First-principles data

- L12-ordered Au3Cu, Rh at the Au position (Rh_Au), site fraction 1/24: r2SCAN-L DOS near EF (about ±0.4 eV) 0.295 states/eV per atom
- La2O2Zn (I4/mmm), C at the O position (C_O), site fraction 1/10: DFT-PBEsol DOS near EF (about ±0.4 eV) 0.419 states/eV per atom
- bcc elemental iron (Im-3m), substitutional Pd impurity (Pd_Fe), 6.25% Pd doping: OFR2 DOS near EF (about ±0.4 eV) 0.908 states/eV per atom, spin polarisation in the vicinity of the Fermi level -14.34 %, total spin moment per cell 38.43 Bohr magnetons, largest local spin magnetic moment μ_spin 2.624 Bohr magnetons
- Ni2Si2Zr (I4/mmm), Sc at the Zr position (Sc_Zr), site fraction 1/5: DFT-HSE06 DOS near EF (about ±0.4 eV) 0.390 states/eV per atom
- GaHf4N2Zn (P-6m2): DFT-r2SCAN DOS near EF (about ±0.4 eV) 0.290 states/eV per atom
- Al3Co2Ti (P4/mmm), Pb at the Al position (Pb_Al) (8-fold site), site fraction 1/12: DFT-r2SCAN DOS near EF (about ±0.4 eV) 0.618 states/eV per atom
- Cu5Pd2Rh (I4/mmm), neutral Rh-on-Pd antisite defect (Rh_Pd), 32-atom simulation cell: DFT-HSE06 DOS near EF (about ±0.4 eV) 0.471 states/eV per atom
- AsLa2Ni2P (P-6m2), neutral Ni vacancy (V_Ni) (next to 3 As), 24-atom simulation cell: DFT-r2SCAN DOS near EF (about ±0.4 eV) 0.477 states/eV per atom
- Al2Co3Cu (P4mm), neutral Al vacancy (V_Al) (next to 4 Al, 9 Co and 1 Cu), 24-atom simulation cell: HISS DOS near EF (about ±0.4 eV) 0.233 states/eV per atom, spin polarisation in the vicinity of the Fermi level -4.56 %, total spin moment per cell 19.79 Bohr magnetons, largest local spin magnetic moment μ_spin 1.836 Bohr magnetons
- Al4Ti (I4/m): GAM DOS near EF (about ±0.4 eV) 0.637 states/eV per atom
- FeZr3 (P4/mmm): DFT (LDA) DOS near EF (about ±0.4 eV) 1.148 states/eV per atom, spin polarisation in the vicinity of the Fermi level -2.83 %, largest local spin magnetic moment μ_spin 0.887 Bohr magnetons
- Se4VZr (P2/m), As at the Se position (As_Se) (next to 1 V and 2 Zr), 6.25% As doping: rVV10 DOS near EF (about ±0.4 eV) 0.541 states/eV per atom, spin polarisation in the vicinity of the Fermi level 53.43 %, total spin moment per cell 3.595 Bohr magnetons, largest local spin magnetic moment μ_spin 1.304 Bohr magnetons
- LaScAl2 (P4/mmm): DFT (LDA) DOS near EF (about ±0.4 eV) 0.676 states/eV per atom
- GeLaNNi2 (C2/c), neutral N vacancy (V_N), 30-atom simulation cell: HSE12s DOS near EF (about ±0.4 eV) 0.366 states/eV per atom
- As2NbSi2Zr (P4mm), neutral Nb vacancy (V_Nb), 24-atom simulation cell: DFT-HSE06 DOS near EF (about ±0.4 eV) 0.256 states/eV per atom
- Ni5Si (Pmmn): HSE03 DOS near EF (about ±0.4 eV) 0.323 states/eV per atom, spin polarisation in the vicinity of the Fermi level -32.75 %, largest local spin magnetic moment μ_spin 0.786 Bohr magnetons
- CGaTi3 (Pm-3m): vdW-DF3-opt2 DOS near EF (about ±0.4 eV) 0.682 states/eV per atom
- Ag3Mg3Pd2 (P-62m), neutral Mg vacancy (V_Mg), 24-atom simulation cell: r2SCAN+rVV10 DOS near EF (about ±0.4 eV) 0.303 states/eV per atom
- Al6NiTi (C2): DFT-r2SCAN DOS near EF (about ±0.4 eV) 0.386 states/eV per atom
- Co8Fe (C2/m): DFT-PBEsol DOS near EF (about ±0.4 eV) 1.113 states/eV per atom, spin polarisation in the vicinity of the Fermi level -53.88 %, largest local spin magnetic moment μ_spin 2.580 Bohr magnetons
- CCrN2Ti2 (I4mm): DFT-r2SCAN (remark: not the ground state) DOS near EF (about ±0.4 eV) 0.243 states/eV per atom, spin polarisation in the vicinity of the Fermi level -25.35 %, largest local spin magnetic moment μ_spin 2.396 Bohr magnetons
- AsNNi2SbSr2 (P1): DFT-PBEsol DOS near EF (about ±0.4 eV) 0.585 states/eV per atom, ΔE_mix vs. C2/m Sr2Ni2As2N and C2/m Sr2Ni2Sb2N 16.59 meV per atom
- body-centered cubic columbium, substitutional Ce impurity (Ce_Nb), site fraction 1/32: r2SCAN+SOC DOS near EF (about ±0.4 eV) 1.352 states/eV per atom
- NaAuGe (Imm2), neutral Au vacancy, 24-atom cell: DFT-HSE06 DOS near EF (about ±0.4 eV) 0.236 states/eV per atom
- AlB2-type scandium diboride: DFT-r2SCAN DOS near EF (about ±0.4 eV) 0.275 states/eV per atom
- V3PtN (Pm-3m): DFT-PBEsol DOS near EF (about ±0.4 eV) 0.924 states/eV per atom
- Ni2Pt2Al3Si5 (Fmm2): OFR2 (remark: doubtful) DOS near EF (about ±0.4 eV) 0.252 states/eV per atom
- CaPPt3 (Pm), neutral Ca vacancy (V_Ca), 30-atom simulation cell: HSE12s DOS near EF (about ±0.4 eV) 0.343 states/eV per atom
- TiNbAl2 (P4/mmm), neutral Al vacancy, 32-atom cell: HSEsol DOS near EF (about ±0.4 eV) 0.480 states/eV per atom
- Al2Co7NiSc2 (Cmm2), short dopant–dopant distance: DFT-r2SCAN DOS near EF (about ±0.4 eV) 0.857 states/eV per atom, spin polarisation in the vicinity of the Fermi level -43.02 %, total spin moment per cell 20.78 Bohr magnetons, largest local spin magnetic moment μ_spin 1.742 Bohr magnetons, energy change ΔE on forming the pair from isolated defects 0.057 eV
- infinite-layer CuO2Sr (P4/mmm), Er at the Sr position (Er_Sr), site fraction 1/8: DFT-PBEsol DOS near EF (about ±0.4 eV) 0.267 states/eV per atom, spin polarisation in the vicinity of the Fermi level -38.16 %, total spin moment per cell 3.06 Bohr magnetons, largest local spin magnetic moment μ_spin 2.801 Bohr magnetons
- Ga6Mn (Cmcm), Li at the Ga position (Li_Ga) (site 2 of 3), site fraction 1/24: DFT-PBEsol DOS near EF (about ±0.4 eV) 0.388 states/eV per atom, spin polarisation in the vicinity of the Fermi level -2.48 %, total spin moment per cell 0.239 Bohr magnetons, largest local spin magnetic moment μ_spin 0.520 Bohr magnetons